InPd2F8 (C2/m), uniaxial strain ∥ [010]: +1% / HISS / atomic volume: 14.1 Å^3/atom
VCdMgO4 (Cm) / r²SCAN+D3(BJ) (remark: doubtful: it includes the strain energy of another functional's geometry) / formation enthalpy: -2.23 eV per atom
Al4N3P (P-43m) / revPBE0 (remark: doubtful) / theoretical smallest valence-to-conduction band gap at the same k-point: 1.425 eV
Ta4Ge3P (C2) / r²SCAN+SOC / atomic volume: 17.2 Å^3/atom
CuAl (P6/mmm), uniaxial strain ∥ [1-100]: +1.2% / hybrid DFT (HSE06) / lowest optical-branch frequency at the BZ center (negative for an imaginary mode): 70.11 cm^-1
TaW3 (Immm), +2% biaxial strain in the (001) plane / rev-vdW-DF2 / lowest optical-branch frequency at the BZ center (negative for an imaginary mode): 146.9 cm^-1
scheelite-type barium molybdate / hybrid DFT (HSE06) / theoretical smallest valence-to-conduction band gap at the same k-point: 5.586 eV; vs measured: optical gap = 4.47 eV (scheelite, powder, ball-milled 30 min at 850 rpm, crystallite size 27 nm, UV-Vis absorption)
Cd2Mg2S3Se (P3m1) / PBEsol+D3 (remark: without LO-TO splitting) / highest optical phonon frequency at Γ: 377 cm^-1
GaCuPtMg (F-43m) / DFT (r2SCAN) / atomic volume: 14.5 Å^3/atom
MoWZrTa (P4mm) / DFT (PBEsol) / atomic volume: 17.2 Å^3/atom
Be2ZnSe3 (Cc), +3.6% biaxial strain in the (001) plane, other dimensions held / DFT (PBEsol) / static relative permittivity: 9.4
Au3NbSe3Te (R3m) / WC / atomic volume: 27.8 Å^3/atom
WNb3B4 (Cm) / DFT (PBEsol) / bulk modulus B0: 298 GPa
RuLaBa2O6 (R-3), uniaxial strain ∥ [0001]: -1% / DFT (r2SCAN) (remark: not the ground state) / magnetic moment: 0.30 μB/atom
YKS2 (P-3m1) / DFT (r2SCAN) (remark: without LO-TO splitting) / highest optical phonon frequency at Γ: 275 cm^-1
Sn5Al3Pt4 (P-43m) / PET-OMAD-S (machine-learned potential) / bulk modulus B0: 111 GPa